crystal; space group; case; theory; lowest Γ-point phonon frequency excluding acoustic modes (imaginary reported as negative) [1/cm]
L12 TaIr3; Pm-3m; at 2 GPa; vdW-DF-cx; 131.7
scandium monogermanide; Cmcm, No. 63; -; PET-OMAD-S (machine-learned potential); 108.0